According to r²SCAN+rVV10, Tl2YGaBr6 (thallium yttrium gallium bromide) in #146 has a CBM effective mass of 1.40 m0.
At the r²SCAN+rVV10 level, Rb8O3F2 in #12 shows a CBM effective mass of 0.45 m0.
According to r²SCAN+rVV10, Rb3LaNp2Te6 (rubidium lanthanum neptunium telluride) in #12 has a CBM effective mass of 0.56 m0.
According to r²SCAN+U, MnGaF5·2H2O in #74 has a CBM effective mass of 0.54 m0.
At the r²SCAN+U level, RbCe2Cl6 (rubidium cerium chloride) in #15 shows a CBM effective mass of 30.00 m0.
According to r²SCAN, SrCuPuS3 in Cmcm has a CBM effective mass of 5.00 m0.
At the r²SCAN level, AgAlSi2O6 in C2/c shows a CBM effective mass of 0.62 m0.
At the r²SCAN+rVV10 level, K2Hg2Te2S in #12 shows a CBM effective mass of 0.27 m0.
At the r²SCAN+rVV10 level, Tl2TeBr6 in P4/mnc shows a CBM effective mass of 0.57 m0.
At the r²SCAN+rVV10 level, Bi2AlTe2BrCl4 in C2/c shows a CBM effective mass of 0.24 m0.
At the r²SCAN+rVV10 level, C32H30N4O4 in P-1 shows a CBM effective mass of 15.00 m0.
At the r²SCAN level, Y2ScSbO7 in Imma shows a CBM effective mass of 0.59 m0.
According to r²SCAN+rVV10, Sn(IO3)4 in #2 has a CBM effective mass of 0.96 m0.
According to r²SCAN, TlSrIO6 in #149 has a CBM effective mass of 0.46 m0.
At the r²SCAN level, Tc(SeO3)2 in #14 shows a CBM effective mass of 9.40 m0.
At the r²SCAN level, Sr2H3B5O11 in #5 shows a CBM effective mass of 0.58 m0.
At the r²SCAN+U+rVV10 level, Na6VI8 (sodium vanadium iodide) in #225 shows a CBM effective mass of 2.50 m0.
At the r²SCAN+rVV10 level, SrAg2Br4 (strontium silver bromide) in #12 shows a CBM effective mass of 0.36 m0.
At the r²SCAN level, Ca5As2OS in #36 shows a CBM effective mass of 0.40 m0.
According to r²SCAN, K4Na2TeO6 in #14 has a CBM effective mass of 0.47 m0.
At the r²SCAN level, Ga3Sn5F19 (gallium tin fluoride) in #108 shows a CBM effective mass of 1.70 m0.
According to r²SCAN+U, NpVF6 (neptunium vanadium fluoride) in #225 has a CBM effective mass of 48.00 m0.
According to r²SCAN+U, TlAg2UCl8 (thallium silver uranium chloride) in #2 has a CBM effective mass of 19.00 m0.
At the r²SCAN+rVV10 level, TlSbSe2 in #11 shows a CBM effective mass of 0.18 m0.
At the r²SCAN+rVV10 level, C5H10CuO6 in P21 shows a CBM effective mass of 6.90 m0.
According to r²SCAN, KAgHfF6 (potassium silver hafnium fluoride) in #149 has a CBM effective mass of 0.72 m0.
At the r²SCAN+rVV10 level, C9H10N4O2 in #2 shows a CBM effective mass of 3.40 m0.
According to r²SCAN+rVV10, K6Po2Se in #71 has a CBM effective mass of 0.29 m0.
According to r²SCAN, Ho4GaSbS9 in #41 has a CBM effective mass of 3.10 m0.
According to r²SCAN+rVV10, CsLiTcBr6 (cesium lithium technetium bromide) in #149 has a CBM effective mass of 8.80 m0.
According to r²SCAN, LiCd4F10 (lithium cadmium fluoride) in #12 has a CBM effective mass of 43.00 m0.
At the r²SCAN+rVV10 level, InTi4Te8 (indium titanium telluride) in #160 shows a CBM effective mass of 1.00 m0.